First-principles data

[r2SCAN+rVV10] Ba₅(BO₃)₃Br (P2₁, monoclinic): shear modulus G = 19 GPa, Young's modulus E = 52 GPa
[r2SCAN meta-GGA] MgTi₄C₃N₂ (R3̄m, rhombohedral): phonon-limited resistivity at 300 K along the most conductive direction (r2SCAN) = 14.24 μΩ·cm, ρ_max/ρ_min over crystal directions in r2SCAN = 7.74, phonon-limited resistivity at 77 K from the Ziman formula (r2SCAN) = 0.83 μΩ·cm, phonon-limited temperature coefficient of resistivity α (r2SCAN, 300 K) = 0.524 % per K, r2SCAN Drude scattering time τ at 300 K = 20.2 fs, plasma energy ħω_p (r2SCAN) = 3.47 eV
[r2SCAN+rVV10] gold ruthenium telluride AuRuTe₄ (P2/m, monoclinic): crystallographic density D_x = 8.50 g cm⁻³, signed distance to the hull of all other phases (positive above) = 67 meV atom⁻¹, cohesive energy (E_coh) = 3.56 eV/atom, electronic DOS g(E_F) = 0.39 per eV per atom
[r2SCAN meta-GGA] orthorhombic BaF₂: magnetization M = 0.0 μB/atom
[r2SCAN+rVV10] cesium scandium sulfide Cs₂Sc₆S₉ (P3̄1m, trigonal): heat of formation = -2.1 eV/atom
[r2SCAN meta-GGA] iridium arsenide IrAs₂ (Fdd2, orthorhombic), temperature: 300, doping: 20: Fermi surface complexity factor at 300 K for an electron concentration of 10²⁰ cm⁻³ = 2.3, n-type power factor anisotropy at 300 K (best-axis peak over worst-axis value at the same doping) = 2.4, Fermi surface complexity factor at 300 K for a hole concentration of 10²⁰ cm⁻³ = 7.1, thermoelectric power factor (PF) anisotropy ratio, best/worst axis, with hole doping optimised for the best axis (T = 300 K) = 1.3
[r2SCAN meta-GGA] La2Gd4O9 (C2/m): largest atomic magnetic moment = 6.84 μ_B, magnetization = 0.00 T, energy advantage of parallel spin alignment over the best alternative arrangement = -3 meV per magnetic atom
[SCAN] LiY₂Ru intermetallic (P4/mbm, tetragonal): crystallographic density D_x = 5.62 g cm⁻³, electronic DOS g(E_F) = 0.57 per eV per atom
[HSE06 hybrid DFT] magnesium mercury aluminum selenide Mg₄HgAl₂Se₈ (P2, monoclinic): calculated band-gap energy = 2.4 eV
[r2SCAN meta-GGA] sodium strontium hafnium nitride Na₂SrHf₂N₄ (R3̄m, rhombohedral): heat of formation = -1.2 eV/atom
[r2SCAN meta-GGA] VBO₄ (P2₁/c, monoclinic): volume per atom = 15 Å³ per atom
[r2SCAN meta-GGA] Cu2W4O11Te2 (I4/mmm): magnetization M = 0.0 μB/atom